crystal & system & method & remark & result \\
\hline
otherwise clean InP(111)A with the 2×2 reconstruction & reaction Cl* + H* → HCl(g) (recombinative desorption) at two bonded surface atoms (In-Cl and P-H), lateral cell area of 1.80 nm² & HSE06-D3(BJ)//r²SCAN+rVV10 & not checked against measurements & ΔE$_{rxn}$ (separated products) 1.48 eV; ΔE$_r$ to the adsorbed product state, prior to desorption 1.08 eV; desorption energy of the volatile product 0.40 eV \\
reaction Al(CH$_3$CH(CH$_2$)CH$_3$)2* → Al(CH$_3$CH(CH$_2$)CH$_3$)* + CH$_3$CH(CH$_2$)CH$_3$* on Al-terminated NiAl(100) & - & r²SCAN+rVV10//rev-vdW-DF2 & this method puts whole depositions too far uphill & reaction energy with each species adsorbed separately -0.83 eV \\
a-GeSe$_2$ & reaction Ge-Se + HF → Ge-F + H-Se of one molecule with one Ge-Se bond, one scissile bond of 2.44 Å selected for a low-lying transition state, with 2 Se around the target Ge and 2 Ge around the leaving Se, whose other bond is at 94° to it & rev-vdW-DF2 on r²SCAN+rVV10 geometries & the same calculation in r2SCAN+rVV10 missed its lab check on reaction energies; a learned potential made the glass; the attacked bond doesn't fully break & energy of the product minus that of the free molecule plus the empty glass 0.17 eV \\
Si$_3$N$_4$ (amorphous, surface NH$_2$: 4.3 nm⁻², surface NH: 4.3 nm⁻²) & etch step (*N)2(*NH)SiF + HF(g) + HF(g) → (*N)2SiF2 + *NH2 + HF(g) (HF breaking the Si-N back bond (to *NH), with a second HF as the proton's relay), Si site with initial bond lengths Si-F 1.61 Å and Si-N 1.70, 1.78, 1.82 Å, breaking the 1.70 Å bond, 1.16 nm² cell & rev-vdW-DF2//r²SCAN+rVV10 & not checked against measurements; its edge-sharing tetrahedra may be unusually reactive; one patch of a glass that a learned potential made; one site of one small amorphous model; the path runs on past a lower adduct; the surface is metastable, as it has a lower form & relative energy of the separated products (separated reactants = 0) 1.19 eV; final-state energy relative to the separated reactants (products still adsorbed) 0.53 eV; E$_{des}$ of the gaseous product 0.67 eV \\
reaction Si2H6* + Cl* → SiH3SiH2* + HCl* on Si-terminated MnP-type RhSi(011) (axes b < a < c) precovered with 8.8 Cl per nm² & lateral cell area: 1.58 nm² & RPBE//rev-vdW-DF2 & not checked against measurements; an adsorbed state may be short-lived & reaction energy with each species adsorbed separately 0.43 eV \\
reaction Co(Cp)* → Co(cyclo[CCHCHCHCH])* + H* on Co/Si-terminated CoSi2(110) & - & r²SCAN+rVV10//rev-vdW-DF2 & this method puts whole depositions too far uphill & reaction energy with each species adsorbed separately 0.16 eV \\
GaP(110), otherwise clean & reaction Al(CH3)2* → AlCH3* + CH3* (decomposition of an adsorbed fragment; the group's CH3 moves to a surface Ga atom that is bonded to its site, and its Al atom bonds to a surface P atom that is two bonds from its site) at two bonded surface atoms (Ga-CH3 and P-Al(CH3)2), lateral cell size 1.25 nm² & HSE06-D3(BJ)//r²SCAN+rVV10 & not checked against measurements; the initial surface has a lower form; the surface rearranged as it relaxed & E$_{rxn}$ 0.01 eV \\
reaction (Cp)* → cyclo[CCHCHCHCH]* + H* on Al/Cu-terminated η2-CuAl(001) (axes b < c < a) & - & RPBE//rev-vdW-DF2 & not checked against measurements & reaction energy with each species adsorbed separately 0.16 eV \\
a-ZrO$_2$ & reaction Zr-O + CH3OH → Zr-OCH3 + H-O of one molecule with one Zr-O bond, one scissile bond of 2.01 Å selected for a low-lying transition state, with 7 O around the target Zr and 2 Zr around the leaving O, whose other bond is at 150° to it & rev-vdW-DF2 on r²SCAN+rVV10 geometries & the same calculation in r2SCAN+rVV10 missed its lab check on reaction energies; a learned potential made the glass; other bonds change too; the search is unsure in glasses with a metal; the molecule falls apart with no barrier; includes a lasting rearrangement of the glass & energy of the product minus that of the free molecule plus the empty glass 0.00 eV \\
α-AlF$_3$(01$\bar{1}$2), 5c site & ligand transfer F* + NbCl5 → Cl* + NbFCl4, which hands Cl to a top Al atom (originally bonded to 5 F), A = 1.92 nm² per surface cell & ωB97M-V//r²SCAN+rVV10 & not checked against measurements; the ligand ends on another atom & ΔE$_r$ from isolated reactants to desorbed products 0.03 eV \\
formation of COOH* and H* from HCOOH* on the Ru(0001) slab with Cp preadsorbed at a surface density of 1.9 nm⁻² & lateral cell area: 1.59 nm² & RPBE//rev-vdW-DF2 & not checked against measurements & reaction energy with each species adsorbed separately -0.70 eV \\
the reaction COH* → CO* + H* on Si-terminated HfSi(210) (axes b < c < a) & - & rev-vdW-DF2 & not checked against measurements & reaction energy with each species adsorbed separately -0.74 eV \\